Formula, Symmetry, System, Theory, Remark, Heat of formation [eV per atom], measured
Fe₂CrMn, "Fm3̄m, #225", -, SOGGA11, -, 0.08, -
Ga₄N₃P, "R3m, #160", -, PET-OMat-S (machine-learned potential), -, -0.31, -
Sn₃O₄, "Pbam, #55", -, MACE-MPA-0 (machine-learned potential), -, -1.54, -
Cd₂HgSSe₂, "Cmc2₁, #36", -, r2SCAN, -, -0.58, -
Mn₃Fe₆Co₂Ni₄, "P1̄, #2", -, PBEsol, doubtful, 0.01, -
Hf₃TiC₂S₂, "P3̄m1, #164", "P3̄m1-type order, 5% pairs of dissimilar atoms", PET-MAD-S 1.6 (machine-learned potential), -, -1.50, -
BAl6P2As5, Imm2, -, PBEsol, -, -0.31, -
Co₇Pd, "P6̄m2, #187", -, TM, doubtful: it includes the strain energy of another functional's geometry, 0.04, -
HfMo2Sn, P21/m, -, PBEsol, -, -0.07, -
Lu2CoGa8, P4/mmm, -, MACE-MPA-0 (machine-learned potential), -, -0.47, -
CsNa2P, R-3m, -, PBEsol, -, -0.26, -
BaMgCo₅P₂, "P4/mmm, #123", -, MACE-MPA-0 (machine-learned potential), -, -0.37, -
4H-SiC, P63mc, started as P63mc, HSE06, doubtful: it includes the strain energy of another functional's geometry, -0.31, formation enthalpy -66.6 kJ/mol (4H)
CaCu₃Si₂, "C2/m, #12", -, SevenNet-0 (machine-learned potential), -, -0.32, -
Cd₂Sn₃ZnO₆, "P4mm, #99", -, rVV10, -, -1.20, -
Co₂N, "Pnnm, #58", -, LDA, -, -0.24, -
Hf₅Zn₃, "P4/mmm, #123", -, MACE-MPA-0 (machine-learned potential), -, -0.18, -
InGa₆As₃Sb₄, "R3m, #160", -, PET-OMat-S (machine-learned potential), -, -0.17, -
In₄BiAs₂Sb, "P4̄m2, #115", -, HSE06, doubtful: it includes the strain energy of another functional's geometry, -0.22, -
Lu₄CGa₂, "I4/mmm, #139", -, mBEEF, -, -0.47, -
LiNi₂, "Imma, #74", -, r2SCAN, -, 0.07, -
Mn₂Cd₅Ga, "Pbam, #55", -, MS0, doubtful: it includes the strain energy of another functional's geometry, 0.05, -
Cs₂RbAgF₆, "Fm3̄m, #225", -, optB88-vdW, -, -2.31, -
V₄C₃, "R3̄m, #166", -, MACE-MPA-0 (machine-learned potential), -, -0.51, -
ZnIn₃AsSe₄, "P1, #1", "P1-type order, 39% pairs of dissimilar atoms", r2SCAN, -, -0.66, -
SrBaSb, "I4/mmm, #139", -, PET-MAD-S 1.6 (machine-learned potential), -, -1.06, -
MgPdGa, "P2₁/c, #14", -, r2SCAN, -, -0.52, -
TiRu₃, "Imm2, #44", -, PET-OMat-S (machine-learned potential), -, -0.22, -
GaAl₄BAs₆, "P3m1, #156", -, HSE06, -, -0.41, -
Li₂AlH₅, "P4/mmm, #123", -, optB88-vdW, doubtful: it includes the strain energy of another functional's geometry, -0.20, -
Cd₂Hg₃S₄Se, "Imm2, #44", -, MACE-MPA-0 (machine-learned potential), -, -0.34, -
Ti₂AuNiCu₂In₂, "P4̄m2, #115", -, BLYP, doubtful: it includes the strain energy of another functional's geometry, -0.13, -